Simulation summary

Mg6CdO7 in R-3m, no. 166 by DFT-HSE06 => calculated direct band gap 2.85 eV, mass density 4.48 g/cc, energy relative to competing phases 31 meV per atom
Th3As4 in I-43d by r²SCAN+rVV10 => magnetic moment per atom 0.0 μB/atom
PrOs2Si2 in I4/mmm, (001) surface by DFT-r2SCAN => γ_surf 1.5 J/m2
SeO2 in P4_12_12, no. 92 by DFT-r2SCAN => ε∞ (r2SCAN) 4.78
NaReO4 in I41/a, gap: HSE06, wavelength: 470, thickness: 500 by r²SCAN with independent particles and HSE06's gap, at 470 nm => refractive index n at 470 nm (below the direct band gap) 2.00, refractive-index anisotropy Δn at 470 nm (when below the direct energy gap) 0.006
LuNbO3 in Pnma, no. 62 by r²SCAN+rVV10 => magnetic moment per atom 0.0 μB/atom
RuOCl4 in I4, no. 79 by HSE06+D3 => heat of formation -0.5 eV atom⁻¹
Pt2HfO6 in P4_2/mnm, no. 136 by DFT-r2SCAN => modulus of elasticity in shear 79 GPa, tensile modulus 215 GPa
Ba3Cr2O8 in C2/c by r²SCAN+U => mass density 5.24 g/cc, energy relative to competing phases -34 meV per atom; vs measured: Ba3Cr2O8 (hexagonal, R-3m): density 5.25 g/cm³ (298 K)
Sc2TcCu in P4/mmm, no. 123 by DFT-r2SCAN => heat of formation -0.3 eV atom⁻¹
Ni2Ge3O8 in C2/m, no. 12 by r²SCAN+U => maximum atomic magnetic moment μ_max 1.68 μB, saturation magnetization 0.00 T, E(lowest non-FM order) − E(FM) -2 meV per magnetic atom
Cu3Ag3PbSn3Si6P12 in R3m, no. 160 by DFT-r2SCAN => modulus of elasticity in shear 40 GPa, tensile modulus 101 GPa
TaRu2 in Pnma by DFT-r2SCAN => bulk modulus 280 GPa
ThTc3C in Pm-3m, no. 221 by r²SCAN+rVV10 => bulk modulus 223 GPa
CaAg2Si2 in Pmma, no. 51 by DFT-r2SCAN => volume 19 Å^3/atom
HgIn2Se4 in P-42m, no. 111, temperature: 600, bands: hse06, carriers: holes, doping: 19 by phonons at Γ and the response to a field (r²SCAN+rVV10) => relative permittivity εr (static, AMSET input) 13.3, effective polar phonon frequency in energy units 17 meV
Hg2CdZnS4 in I-42m, no. 121 by r²SCAN+rVV10 => bulk modulus 67 GPa
Mo2C in Pbcn by DFT (LDA) => magnetic moment per atom 0.0 μB/atom
monoclinic ZrO2 in P21/c by DFT-r2SCAN => mass density 5.78 g/cc, energy relative to competing phases -364 meV per atom, E_coh per atom 7.53 eV atom⁻¹; vs measured: density 5.68 g/cm³ (α), cohesive energy 7.562 eV per atom (monoclinic, 0 K)
W2ReTc in P4_2/mmc, no. 131 by DFT-r2SCAN => magnetic moment per atom 0.0 μB/atom
NiBe6 in R-3, no. 148 by DFT-r2SCAN => bulk modulus 142 GPa
CsBaSb in P4/nmm, (103) surface by DFT-r2SCAN => γ_surf 0.2 J/m2
Sc2TeSe2 in Immm by r²SCAN+rVV10 => magnetic moment per atom 0.0 μB/atom
GeSiTe3 in P-3, temperature: 300 by r²SCAN+rVV10 => lattice contribution to the thermal conductivity at 300 K, maximized over direction (Boltzmann equation, r2SCAN functional) 1.09 W m-1 K-1, isotopically pure average lattice thermal conductivity at 300 K (r2SCAN, BTE) 0.97 W m-1 K-1, four-phonon scattering rate of heat-carrying phonons normalized to their total rate at 300 K (Boltzmann equation, r2SCAN functional) 20.4 %, phonon mean free path at which the normalized cumulative κL reaches 0.5 (BTE with r2SCAN, T = 300 K) 11.6 nm, lattice thermal conductivity κa at 300 K from r2SCAN BTE calculations 1.09 W m-1 K-1, r2SCAN lattice thermal conductivity κL in the b direction at 300 K from the phonon Boltzmann equation 1.09 W m-1 K-1
K4MgP14 in P1, no. 1, temperature: 300 by Boltzmann equation in r²SCAN => average lattice thermal conductivity at 300 K (r2SCAN) 0.31 W m-1 K-1, lattice contribution to the thermal conductivity along the least conducting axis at 300 K, calculated by solving the BTE with the r²SCAN functional 0.27 W m-1 K-1, κL,max/κL,min at 300 K (r2SCAN, BTE) 1.42, ⟨Γ/ω⟩ (phonon BTE, r2SCAN, 300 K) 6.44 %, wave-like tunneling fraction of the lattice thermal conductivity at 300 K from the Boltzmann transport equation with r2SCAN 49.96 %
GaGe2SbTe6 in P1, no. 1 by r²SCAN+rVV10 => heat of formation -0.1 eV atom⁻¹
Ba3BN3 in Cmcm, no. 63 by DFT-r2SCAN => calculated direct band gap 1.36 eV
K2CoO3 in Cmcm by r²SCAN+U => maximum atomic magnetic moment μ_max 2.85 μB, saturation magnetization 0.00 T, E(lowest non-FM order) − E(FM) -327 meV per magnetic atom
C15 LaRh2 by DFT-r2SCAN => λ⟨ω²⟩ (r2SCAN, with any SOC correction) 61 meV², r2SCAN logarithmically averaged phonon energy ħω_log, with the spin-orbit coupling correction if any 11.9 meV
Te3Se in C2/m, no. 12 by r²SCAN+rVV10 => mass density 6.48 g/cc, energy relative to competing phases 98 meV per atom, E_coh per atom 2.47 eV atom⁻¹, Fermi-level density of states 0.51 per eV per atom
CuBeO2 in P4_2/mmc, no. 131, temperature: 300 by Boltzmann equation in r²SCAN+U (remark: without scattering by spins) => average κ_lat (r2SCAN+U, 300 K) 70.9 W m-1 K-1, lattice thermal conductivity along the least conductive direction at 300 K (BTE, r2SCAN+U) 44.70 W m-1 K-1, r2SCAN+U Boltzmann-transport phonon thermal conductivity anisotropy factor (highest/lowest direction) at T = 300 K 1.88
MgGeS2 in P-3m1, no. 164 by HSE06+D3 => magnetic moment per atom 0.0 μB/atom